## Sc2WCoOs4B2 [P2/m]
r2SCAN results
shear strain corresponding to the ideal shear strength: 29 %
(001)[100] ideal shear strength: 17.0 GPa

## TaNb3Be4B4 [P42cm]
r2SCAN results
shear strain corresponding to the ideal shear strength: 28 %
(001)[100] ideal shear strength: 43.0 GPa